First-principles data

r²SCAN gives Zn2MnAl3S8 (#166) (temperature: 300 K) a median free path of the heat carriers of 78 nm, a thermal-conductivity-weighted median phonon group velocity of 3.8 km s⁻¹ and a median relaxation time of heat-carrying phonons of 20 ps.